First-principles data

* InGaZnO4 (indium gallium zinc oxide) [P2/m], substitutional lithium on the zinc site paired with substitutional fluorine on the oxygen site, Ga and Zn ordered in rows, charge +1, spin 1/2, on the O site with 3 In and 1 Zn at a mean 2.12 Å, about Cs symmetry, nucleus: Zn with 4 O at 1.93 to 1.98 Å, 2.53 Å from the atom with the most spin: hybrid DFT (HSE06) (remark: the isotropic part lacks core polarization) principal ⁶⁷Zn hyperfine value (smallest in size) -13.7 MHz, principal ⁶⁷Zn hyperfine value (middle in size) -19.8 MHz, principal ⁶⁷Zn hyperfine value (largest in size) -20.8 MHz